Computed values

α-cristobalite SiO2(101) surface with 4.9 single silanol groups per nm², band of the O-H stretch of hydrogen-bonded OH bonded to Si (one mode per cell) at the reacting site before the step O-Hf(C5H5)2Cl* + H2O → O-Hf(C5H5)2(OH)* + HCl (earlier: HfCp2Cl2 binds at O-H and loses Cl as HCl), 1.6 nm² cell; r2SCAN+rVV10 (remark: such values missed their lab check in r2SCAN+rVV10; rough for a hydrogen-bonded group); anharmonic vibrational frequency in the Morse approximation: 3330 1/cm